Calculated properties

| compound | symmetry | case | theory | result |
|---|---|---|---|---|
| cadmium silver vanadium sulfide (CdAg2VS4) | I-4 | - | PBEsol+SOC | net magnetic moment μ 0.1 μB/atom |
| HfZr2Co3Zn3In3 | Imm2 | +1.5% equibiaxial strain in (001), other strain components zero | HSE06 | strain energy per atom 6.176 meV per atom; average of the two in-plane principal stresses (tension taken as positive) 3.958 GPa |
| Nb2IrPt5 intermetallic | I4/mmm | under uniaxial strain of -3% in the [100] direction | HSE12s | calculated band gap 0.0 eV |
| Y2Ta2GeSi | P4mm | - | HSE06 | calculated band gap 0.0 eV |